Calculations on a (100)-oriented AlBiO<sub>3</sub> surface (Pnma, No. 62) (8.1-Å-thick slab) with HSE06 yield a calculated lowest direct band-gap energy E<sub>dir</sub> of 3.642 eV.

Calculations on a (010)-oriented Se<sub>3</sub>Tl<sub>2</sub>Zr surface (P2<sub>1</sub>/m, No. 11) (8.0-Å-thick slab) with HSE03 yield a calculated lowest direct band-gap energy E<sub>dir</sub> of 2.478 eV.

Calculations on an ultrathin sheet of Hf<sub>3</sub>S<sub>3</sub>Se<sub>5</sub>Ti (Pm, No. 6) (1-layer-thick film) with HSE06+D3(BJ) yield a calculated lowest direct band-gap energy E<sub>dir</sub> of 1.008 eV and a direction-averaged hole mass m<sub>h</sub> (harmonic mean) of 0.192 m0.

Calculations on B5As3Sb2 (C2) with HSE06 yield a calculated lowest direct band-gap energy E<sub>dir</sub> of 2.506 eV and a direction-averaged hole mass m<sub>h</sub> (harmonic mean) of 0.226 m0.

With r²SCAN+D3(BJ)-ATM+SOC, we obtain for AlAsGa<sub>4</sub>Sb<sub>4</sub> (Cm, No. 8) a calculated lowest direct band-gap energy E<sub>dir</sub> of 0.366 eV.

With rev-vdW-DF2, we obtain for Sr2YSbO6 (P21/c) a calculated lowest direct band-gap energy E<sub>dir</sub> of 4.084 eV.

With HSE06, we obtain for a (010)-oriented HgSTe<sub>3</sub>Zn<sub>3</sub> surface (Amm2, No. 38) (12.7-Å-thick slab) a calculated lowest direct band-gap energy E<sub>dir</sub> of 0.985 eV.

Calculations on a (11-20)-oriented AsBaTl surface (P3m1, No. 156) (6.9-Å-thick slab) with HSE06 yield a calculated lowest direct band-gap energy E<sub>dir</sub> of 1.197 eV.